DFT results

InGaZnO4 with an amorphous structure, In atom (neighbours O at 2.06, 2.09, 2.12 and 2.22 Å; H at 1.82 Å; nearest metal In at 3.20 Å; 1.82 Å from the defect) at an O vacancy holding two H (charge 0; as one H on metal and a hydroxyl; the missing O was bonded to 3 In; nearest metals In at 2.0 Å, In at 2.1 Å, In at 2.3 Å, Zn at 3.0 Å and Zn at 3.2 Å) / HSE06 ΔSCF on r2SCAN geometries (remark: not checked against measurements; a learned potential made the glass; it may ionize in a larger cell; includes a lasting rearrangement of the glass) / core-level In 3d binding-energy shift (relative to its element's mean in the defect-free film) -0.12 eV